[r²SCAN] Nb₂Mo₄IrPt in Pm: average nearest-neighbor distance around Mo (CN = 14) = 2.927 Å